Computed values

Within DFT (r2SCAN), the Al_Ru-B_i pair in Ru (ruthenium) (P6_3/mmc, no. 194) (supercell of 96 sites, pair distance 3.56 Å, 2 shared host neighbours, B with 6 neighbouring Ru) is found to have an excess relaxation volume of the pair over the two separated defects combined of -0.1 Å3, a largest shift in position of any host atom of 0.13 Å, a net Bader charge of aluminum of 2.00 e, a minimum Al-Ru distance of 2.65 Å, an off-center displacement of Al of 0.01 Å and a net Bader charge of boron of -0.04 e.

Within DFT (r2SCAN), the substitutional Zr-Cl pair (both on Cu sites) in Cu (copper) (Fm-3m, no. 225) (108 sites, pair separation 4.00 Å, site-to-site distance 3.57 Å, zero shared host neighbours) is found to have an excess relaxation volume of the pair over the two separated defects combined of 1.2 Å3, a largest shift in position of any host atom of 0.13 Å, a net Bader charge of zirconium of 1.49 e, a minimum Zr-Cu distance of 2.62 Å, an off-center displacement of Zr of 0.05 Å and a net Bader charge of chlorine of -0.60 e.

Within DFT (r2SCAN), the B_i-N_i defect pair in Mo (molybdenum) (Im-3m, no. 229) (108-site cell, pair separation 1.56 Å, 3 common host neighbours, B with 6 and N with 4 Mo neighbours) is found to have an excess relaxation volume of the pair over the two separated defects combined of -1.6 Å3, a largest shift in position of any host atom of 0.84 Å, a net Bader charge of boron of -0.24 e, a minimum B-Mo distance of 2.06 Å, a net Bader charge of nitrogen of -1.69 e and a minimum N-Mo distance of 2.03 Å.